DFT results

compound  space group  case  method  remark  isotropic ⁵⁹Co hyperfine coupling a [MHz]  axial ⁵⁹Co hyperfine coupling b (A∥ = a + 2b) [MHz]
monoclinic hafnia  -  point defect Co_Hf, charge 0, spin 5/2, about C1 symmetry, nucleus: Co with 6 O at 1.85 to 2.14 Å, part of the defect and with the most spin  PBEsol on HSE06 geometries  transition-metal guests' couplings missed their lab check; a lower, rearranged state exists; the orbital term is left out, and may be large  -108  14.4
zincite (zinc(II) oxide)  -  point defect Co_Zn, charge 0, spin 3/2, about C3v symmetry, nucleus: Co with 4 O at 1.97 to 1.99 Å, part of the defect and with the most spin  PBEsol on HSE06 geometries  transition-metal guests' couplings missed their lab check; not a gapped ground state in this method; the orbital term is left out, and may be large  -134  -3.25
diamond cubic silicon  Fd3̄m  point defect Co_Si, charge 0, spin 1/2, about C3v symmetry, nucleus: Co with 4 Si at 2.31 to 2.33 Å, part of the defect and with the most spin  HSE06  transition-metal guests' couplings missed their lab check; not fully relaxed; may be spin-contaminated; the orbital term is left out, and may be large  -99.3  77.1
beta-gallium(III) oxide  C2/m  point defect Co_Ga, charge +1, spin 1/2, on the Ga site with 6 O at a mean 2.00 Å, about Cs symmetry, nucleus: Co with 6 O at 1.84 to 1.95 Å, part of the defect and with the most spin  HSE06  transition-metal guests' couplings missed their lab check; the orbital term is left out, and may be large  -106  -136